First-principles data

[rev-vdW-DF2] MoO2Cl2 adsorbate on Si-terminated Mo3Si(110) bearing 11.8 O atoms nm⁻², periodic surface cell of 1.35 square nanometres (remark: the surface itself rearranges; the layer rearranges into a higher form than its reference, and a lower one may exist; it may split as it lands; the layer has a lower arrangement that the search missed): shortest bond from adsorbate Mo to surface Si = 2.42 Å, shortest bond from adsorbate Mo to surface Mo = 2.93 Å, shortest bond from adsorbate Cl to surface Si = 2.17 Å, shortest bond from adsorbate O to surface Si = 1.67 Å, shortest bond from adsorbate O to surface Mo = 2.16 Å, longest Mo-Cl bond length within the adsorbate = 2.62 Å